DFT results

Na2AgTlF6 (R3); PET-MAD-S 1.6 (machine-learned potential); elastic constant C44: 13.65 GPa; Poisson's ratio (Hill average): 0.360; longitudinal speed of sound in a polycrystal: 3.332 km/s; transverse speed of sound in a polycrystal: 1.559 km/s; elastic Debye temperature: 212.8 K